With LAK on r2SCAN geometries, we obtain for an O atom (neighbours Ga at 1.91 Å (which has 4 O), In at 2.13 Å (3 O), In at 2.20 Å (5 O); 2.96 Å from the defect) at an O vacancy holding one H (charge 0; as H on metal; the missing O was bonded to 3 In and 1 Zn; nearest metals Zn at 1.8 Å, In at 2.2 Å, In at 2.4 Å, In at 2.4 Å and Ga at 3.7 Å) in InGaZnO4 (amorphous) (remark: a learned potential made the glass; it may ionize in a larger cell; this form is never the stable one in HSE06) a s-orbital spin population in the atom's PAW sphere of 0.006 electrons and a n_p↑ − n_p↓ within the atomic PAW sphere of 0.074 electrons.